Simulation summary

Calculations on Y$_{3}$PdPtAgIn$_{3}$ (P$\bar{6}$) with r²SCAN yield an average net Bader charge per Y atom of 1.70 e, an average net Bader charge per Pd atom of -1.45 e, an average net Bader charge per Pt atom of -1.94 e, an average net Bader charge per Ag atom of -0.89 e and an average net Bader charge per In atom of -0.27 e.

With r²SCAN, we obtain for BaIn$_{4}$Sn$_{2}$ (Cmmm) an average net Bader charge per Ba atom of 1.30 e, an average net Bader charge per In atom of -0.02 e and an average net Bader charge per Sn atom of -0.61 e.

Calculations on BaRh2GeAs (I4mm) with r²SCAN yield an average net Bader charge per Ba atom of 1.32 e, an average net Bader charge per Rh atom of -0.39 e, an average net Bader charge per Ge atom of -0.13 e and an average net Bader charge per As atom of -0.40 e.

Calculations on ScRhCu$_{4}$ (F$\bar{4}$3m) with r²SCAN yield an average net Bader charge per Sc atom of 1.64 e, an average net Bader charge per Rh atom of -0.76 e and an average net Bader charge per Cu atom of -0.22 e.

Calculations on Zr$_{3}$BS$_{2}$ (C2/m) with r²SCAN yield an average net Bader charge per Zr atom of 1.68 e, an average net Bader charge per B atom of -2.15 e and an average net Bader charge per S atom of -1.44 e.

With r²SCAN+rVV10, we obtain for C$_{15}$H$_{9}$F$_{5}$N$_{2}$O$_{2}$SSe (P$\bar{1}$) an average net Bader charge per C atom of 0.05 e, an average net Bader charge per H atom of 0.10 e, an average net Bader charge per O atom of -0.50 e, an average net Bader charge per N atom of -0.46 e, an average net Bader charge per Se atom of 0.46 e and an average net Bader charge per S atom of 3.28 e.

Calculations on HfTaB$_{4}$ (P6/mmm) with r²SCAN yield an average net Bader charge per Hf atom of 1.66 e, an average net Bader charge per Ta atom of 1.54 e and an average net Bader charge per B atom of -0.80 e.

With r²SCAN, we obtain for Ag$_{5}$Bi$_{2}$O$_{6}$ (P$\bar{3}$1m) an average net Bader charge per Ag atom of 0.53 e, an average net Bader charge per Bi atom of 2.06 e and an average net Bader charge per O atom of -1.13 e.

Calculations on Sc$_{4}$FeCu (P4/mmm) with r²SCAN yield an average net Bader charge per Sc atom of 1.10 e, an average net Bader charge per Fe atom of -2.17 e and an average net Bader charge per Cu atom of -2.23 e.

With r²SCAN, we obtain for Sc$_{6}$GeAs$_{5}$ (C2/m) an average net Bader charge per Sc atom of 1.65 e, an average net Bader charge per Ge atom of -1.64 e and an average net Bader charge per As atom of -1.65 e.

With r²SCAN+rVV10, we obtain for C$_{5}$H$_{5}$NO$_{2}$ (P2$_{1}$2$_{1}$2$_{1}$) an average net Bader charge per C atom of 0.48 e, an average net Bader charge per H atom of 0.29 e, an average net Bader charge per O atom of -1.26 e and an average net Bader charge per N atom of -1.36 e.

With r²SCAN+rVV10, we obtain for C$_{8}$H$_{12}$S$_{2}$ (Cmce) an average net Bader charge per C atom of -0.07 e, an average net Bader charge per H atom of 0.05 e and an average net Bader charge per S atom of -0.04 e.

With r²SCAN, we obtain for Ti$_{3}$Cu$_{2}$Ga$_{4}$ (C2/m) an average net Bader charge per Ti atom of 1.21 e, an average net Bader charge per Cu atom of -0.67 e and an average net Bader charge per Ga atom of -0.57 e.

Calculations on Ni$_{5}$Ir$_{2}$GaSi$_{2}$ (P4/mbm) with r²SCAN yield an average net Bader charge per Ni atom of -0.10 e, an average net Bader charge per Ir atom of -1.07 e, an average net Bader charge per Ga atom of 0.56 e and an average net Bader charge per Si atom of 1.06 e.

Calculations on Tl$_{2}$SeCl$_{6}$ (Fm$\bar{3}$m) with r²SCAN+rVV10 yield an average net Bader charge per Tl atom of 0.80 e, an average net Bader charge per Se atom of 1.27 e and an average net Bader charge per Cl atom of -0.48 e.

Calculations on U$_{3}$Rh$_{4}$Sn$_{13}$ (Pm$\bar{3}$n) with r²SCAN yield an average net Bader charge per U atom of 1.43 e, an average net Bader charge per Rh atom of -1.02 e and an average net Bader charge per Sn atom of -0.02 e.

Calculations on MnPd$_{9}$In$_{2}$ (P4/mmm) with r²SCAN yield an average net Bader charge per Mn atom of 0.97 e, an average net Bader charge per Pd atom of -0.30 e and an average net Bader charge per In atom of 0.85 e.

Calculations on YThOsGa (Amm2) with r²SCAN yield an average net Bader charge per Y atom of 1.59 e, an average net Bader charge per Th atom of 1.39 e, an average net Bader charge per Os atom of -1.92 e and an average net Bader charge per Ga atom of -1.06 e.

Calculations on Lu$_{2}$Te$_{3}$ (Fddd) with r²SCAN+rVV10 yield an average net Bader charge per Lu atom of 1.80 e and an average net Bader charge per Te atom of -1.20 e.

Calculations on Cs$_{2}$AgP$_{2}$O$_{7}$ (Cc) with r²SCAN yield an average net Bader charge per Cs atom of 0.91 e, an average net Bader charge per Ag atom of 1.05 e, an average net Bader charge per P atom of 3.84 e and an average net Bader charge per O atom of -1.51 e.

With r²SCAN, we obtain for Sr$_{4}$Ir$_{2}$Ga$_{3}$ (C2/m) an average net Bader charge per Sr atom of 1.20 e, an average net Bader charge per Ir atom of -1.66 e and an average net Bader charge per Ga atom of -0.49 e.

Calculations on La$_{2}$Pd$_{3}$Zn$_{6}$ (P$\bar{6}$2m) with r²SCAN yield an average net Bader charge per La atom of 1.57 e, an average net Bader charge per Pd atom of -1.05 e and an average net Bader charge per Zn atom of 0.00 e.

With r²SCAN, we obtain for rosenhahnite (Ca$_{3}$Si$_{3}$O$_{8}$(OH)$_{2}$) an average net Bader charge per Ca atom of 1.64 e, an average net Bader charge per H atom of 0.64 e, an average net Bader charge per Si atom of 3.31 e and an average net Bader charge per O atom of -1.61 e.

With r²SCAN, we obtain for Ca$_{2}$Pt$_{5}$Cu$_{2}$In (P4/mbm) an average net Bader charge per Ca atom of 1.41 e, an average net Bader charge per Pt atom of -0.77 e, an average net Bader charge per Cu atom of 0.12 e and an average net Bader charge per In atom of 0.78 e.